Calculations on tetragonal CuLaY$_2$ (P4mm) with SevenNet-l3i5 (machine-learned potential) (remark: without LO-TO splitting) yield a top zone-centre optical mode of 128 cm-1.